DFT results

When the point defect F$_{O}$ in zinc indium gallium oxide (ZnInGaO$_{4}$) (R3m) (ordered cell, site: O (nearest neighbors 1 Ga, 3 Zn), charge state: +1, defect conc.: 1e20 cm^-3, carrier scattering excluded, directional avg.) is calculated with HSE06 (partly with r2SCAN force constants) + T-matrix and Boltzmann transport (remark: the same calculation in r2SCAN missed its lab check on dopants that give free carriers; the defect's scattering is probably a little low; the real, disordered material conducts heat much less well), the lattice thermal conductivity at room temperature with defect scattering from force-constant changes only is 22.0 W/(m K).

When an N atom (bonded to H and 2 C, and to Mo of the surface) of intact adsorbed imidazole on bare Mo(110) surface (surface coverage 0.89 nm⁻²) is calculated with RPBE ΔSCF on r2SCAN+rVV10 geometries (remark: its lab check passed, but had no case like this), the N 1s BE (vs. E$_{F}$, one-point calibration to experiment) is 399.77 eV.

When the elementary step MoO$_{2}$(NH)Cl$_{2}$* → MoO$_{2}$(NH)Cl* + Cl* on β-Mo$_{2}$N(001) (Mo/N termination) is calculated with harmonic transition-state theory on optB88-vdW//rev-vdW-DF2 (remark: the same calculation in rev-vdW-DF2 missed its lab check on barriers; the program warned about an electronic state), the 300 °C reverse rate constant per site at unit coverages, log10(k/s⁻¹) is 2.5.

When gaseous FeI2(CO)3 (name: tricarbonyldiiodoiron) is calculated with ωB97M-V//ωB97X-D3(BJ) (remark: a ground state's spin is unsure; spin-contaminated; lacks the spin-orbit correction), the positive-ion energy change on relaxing from the neutral's geometry (ion undergoes rearrangement) is 0.03 eV.

We ran r2SCAN+rVV10//rev-vdW-DF2 on MeCpH adsorbed on Si-terminated PtSi(011) (axes b < a < c) (MeCpH: 1-methylcyclopentadiene) (remark: the same calculation in rev-vdW-DF2 missed its lab check on binding energies) and found that its Gibbs adsorption energy within the harmonic approximation at 200 °C and 10 Pa is -1.09 eV, its Gibbs adsorption energy within the harmonic approximation at 300 °C and 10 Pa is -0.79 eV and its Gibbs adsorption energy within the harmonic approximation at 400 °C and 10 Pa is -0.50 eV.

We ran LAK on r2SCAN geometries on bulk Ge (Fd-3m) containing Tl_Ge defects at a site fraction of 1.56% (6.8×10²⁰ cm⁻³) (periodic charge-neutral doping, pristine r2SCAN lattice constants, SOC not included, using the L-valley conduction band edge) (remark: the same calculation in HSE06 missed its lab check) and found that its Burstein–Moss shift of the undoped host at the same hole concentration in the rigid-band approximation is 0.589 eV, its m$_{opt}$ (pristine host, rigid-band model, equal hole density) is 0.296 m_0 and its unscreened plasma energy of the undoped host in the rigid-band approximation at the same hole concentration is 1.78 eV.

When the reaction O-H* + SiH2(NEt2)2 → O-SiH2(NEt2)* + HNEt2 (SiH2(NEt2)2 = bis(diethylamino)silane) on amorphous SiO2 with 4.1 OH per nm² (1.45 nm² cell, gas at 10 Pa) is calculated with transition-state theory on HSE06-D3(BJ)//r2SCAN+rVV10 (remark: r2SCAN+rVV10 missed its lab check on sticking probabilities; one patch of a glass that a learned potential made; the reference surface relaxed to a lower form; the slab has a lower form), the log10 of the net turnover frequency in s⁻¹ at 150 °C, neglecting competing reactions is 4.1, the log10 of the net turnover frequency in s⁻¹ at 250 °C, neglecting competing reactions is 3.0, the log10 of the net turnover frequency in s⁻¹ at 350 °C, neglecting competing reactions is 1.9 and the log10 of the net turnover frequency in s⁻¹ at 450 °C, neglecting competing reactions is 1.0.

When Cu (Fm$\bar{3}$m) (isotropic in-plane tensile strain, (111) orientation, out-of-plane lattice spacing optimized) is calculated with DFT-r2SCAN (remark: past the first instability in r2SCAN), the ρv² of the softest acoustic branch as q → 0 (ε$_{biaxial}$ = 12%) is -2.2 GPa.